Calculations on the reaction WOCl4 → WOCl* + Cl* + Cl* + Cl* (in which further bonds part too) on bare W(110) (1.13 nm² cell, gas at 10 Pa) with transition-state theory on r2SCAN+rVV10 (remark: this method missed its lab check on sticking probabilities; an upper limit; no saddle was found) yield a log10 γ (γ = reaction probability per collision) at 250 °C of 0.0.
With transition-state theory with Eckart tunneling on ωB97M-V//ωB97X-D3(BJ), we obtain for the gas-phase reaction Hf(CH3O)3Cp + SiF(OH)(OSiH3)2 → Hf(OSiF(OSiH3)2)(CH3O)2Cp + CH3OH (second reactant: a molecular model of a silanol beside a fluoride; surface modeled: silica) (remark: not checked against measurements; overstated, as the saddle lies below the reactants) a log10 of the reaction efficiency k/k_coll at 100 °C in the high-pressure limit of -2.6, a log10 of the reaction efficiency k/k_coll at 200 °C in the high-pressure limit of -4.0, a log10 of the reaction efficiency k/k_coll at 300 °C in the high-pressure limit of -4.9 and a log10 of the reaction efficiency k/k_coll at 400 °C in the high-pressure limit of -5.5.
With transition-state theory on rev-vdW-DF2//r2SCAN+rVV10, we obtain for the reaction MoCl5 → MoCl4* + Cl* at a full inhibitor layer of pyridine (bound by pyridine → C5H4N* + ½ H2; 4.6 per nm²), less one molecule per cell, on bare Mo(110) slab (1.54 nm² cell, gas at 10 Pa) (remark: not checked against measurements; an upper limit; with estimated vibrations) a log10 γ (γ = reaction probability per collision) at 400 °C of -0.2.
Calculations on the reaction SiH(NMe2)3 → Si(NMe2)3* + H* (SiH(NMe2)3 = tris(dimethylamino)silane) on bare Ru(0001) (1.01 nm² cell, gas at 10 Pa) with transition-state theory on r2SCAN+rVV10 (remark: this method missed its lab check on sticking probabilities; an upper limit; no saddle was found) yield a log10 γ (γ = reaction probability per collision) at 250 °C of 0.0.
With transition-state theory with Eckart tunneling on ωB97M-V//ωB97X-D3(BJ), we obtain for the gas-phase reaction SiCl(CH3)3 + HCOOH → SiCl(CH3)2(OCHO) + CH4 (remark: this method missed its lab check on rates) a log10 of the reaction efficiency k/k_coll at 100 °C in the high-pressure limit of -26.8, a log10 of the reaction efficiency k/k_coll at 200 °C in the high-pressure limit of -22.4, a log10 of the reaction efficiency k/k_coll at 300 °C in the high-pressure limit of -19.6 and a log10 of the reaction efficiency k/k_coll at 400 °C in the high-pressure limit of -17.5.
Calculations on the gas-phase abstraction Pt(MeCp)(CH3)3 + NH2 → Pt(cyclo[C(CH2)CHCHCHCH])(CH3)3 + NH3 with transition-state theory with Eckart tunneling on ωB97M-V//ωB97X-D3(BJ) (remark: not checked against measurements) yield a log10 of the reaction efficiency k/k_coll at 100 °C in the high-pressure limit of -7.6, a log10 of the reaction efficiency k/k_coll at 200 °C in the high-pressure limit of -7.1, a log10 of the reaction efficiency k/k_coll at 300 °C in the high-pressure limit of -6.7 and a log10 of the reaction efficiency k/k_coll at 400 °C in the high-pressure limit of -6.4.
Calculations on the vapor-phase conversion of WCl5 and Zn(C2H5)2 into W(C2H5)Cl4 and Zn(C2H5)Cl by exchange of ligands with transition-state theory with Eckart tunneling on ωB97M-V//ωB97X-D3(BJ) (remark: not checked against measurements; overstated, as the saddle lies below the reactants; strong spin-orbit coupling is left out) yield a log10 of the reaction efficiency k/k_coll at 100 °C in the high-pressure limit of -3.4, a log10 of the reaction efficiency k/k_coll at 200 °C in the high-pressure limit of -4.1, a log10 of the reaction efficiency k/k_coll at 300 °C in the high-pressure limit of -4.5 and a log10 of the reaction efficiency k/k_coll at 400 °C in the high-pressure limit of -4.8.
With transition-state theory with Eckart tunneling on ωB97M-V//ωB97X-D3(BJ), we obtain for the gas-phase abstraction Al(CH3CH(CH3)O)(CH3)2 + CH3 → Al(CH3C(CH3)O)(CH3)2 + CH4 a log10 of the reaction efficiency k/k_coll at 100 °C in the high-pressure limit of -8.2, a log10 of the reaction efficiency k/k_coll at 200 °C in the high-pressure limit of -7.4, a log10 of the reaction efficiency k/k_coll at 300 °C in the high-pressure limit of -6.8 and a log10 of the reaction efficiency k/k_coll at 400 °C in the high-pressure limit of -6.4.